DFT results

ZrWMo2Si8 (space group P4/mmm)
functional: PET-OMat-S (machine-learned potential)
Hill-averaged shear modulus GH: 132.7 GPa
Young's modulus (Voigt–Reuss–Hill average): 319.4 GPa
C11: 304.0 GPa
C12: 132.2 GPa
C13: 85.12 GPa
C33: 406.0 GPa

RbLi2InBrCl5 (space group #1)
functional: PBEsol
Hill-averaged shear modulus GH: 7.31 GPa
Young's modulus (Voigt–Reuss–Hill average): 18.95 GPa
largest normal-mode wavenumber at the simulation cell's Brillouin-zone center: 314.4 cm⁻¹
mixing enthalpy with respect to R-3 RbLi2InCl6 and R-3 RbLi2InBr6: 0.501 meV per atom
Poisson's ratio νH in the Hill approximation: 0.296
polycrystalline longitudinal elastic wave velocity vl: 3.001 km/s

Ta2Os (space group #164)
functional: SevenNet-l3i5 (machine-learned potential)
Hill-averaged shear modulus GH: 46.63 GPa
Young's modulus (Voigt–Reuss–Hill average): 131.8 GPa
C11: 329.2 GPa
C12: 224.9 GPa
C13: 203.7 GPa
C33: 367.5 GPa

Cd2AsBr (space group #122)
functional: PET-OMAD-S (machine-learned potential)
Hill-averaged shear modulus GH: 9.75 GPa
Young's modulus (Voigt–Reuss–Hill average): 26.70 GPa
C11: 38.28 GPa
C12: 29.20 GPa
C13: 31.16 GPa
C33: 51.18 GPa

Li4BaSb2 (space group #166)
functional: PET-OMAD-S (machine-learned potential)
Hill-averaged shear modulus GH: 22.31 GPa
Young's modulus (Voigt–Reuss–Hill average): 53.81 GPa
C11: 70.01 GPa
C12: 14.85 GPa
C13: 10.39 GPa
C33: 64.08 GPa

CuHgGaTe3 (space group #8)
functional: PET-OMAD-S (machine-learned potential)
Hill-averaged shear modulus GH: 17.20 GPa
Young's modulus (Voigt–Reuss–Hill average): 46.10 GPa
Poisson's ratio νH in the Hill approximation: 0.340
polycrystalline longitudinal elastic wave velocity vl: 3.239 km/s
aggregate shear-wave velocity VS: 1.594 km/s
elastic Debye temperature θD: 172.8 K

HfRuI4Br2 (space group #12)
functional: PET-MAD-S 1.6+D3(BJ) (machine-learned potential)
Hill-averaged shear modulus GH: 12.29 GPa
Young's modulus (Voigt–Reuss–Hill average): 29.31 GPa
largest normal-mode wavenumber at the simulation cell's Brillouin-zone center: 228.1 cm⁻¹
Poisson's ratio νH in the Hill approximation: 0.193

WMoGeSi3 (space group #38)
functional: PET-MAD-S 1.6 (machine-learned potential)
Hill-averaged shear modulus GH: 162.3 GPa
Young's modulus (Voigt–Reuss–Hill average): 379.6 GPa
Poisson's ratio νH in the Hill approximation: 0.169
polycrystalline longitudinal elastic wave velocity vl: 6.801 km/s
aggregate shear-wave velocity VS: 4.292 km/s
elastic Debye temperature θD: 587.4 K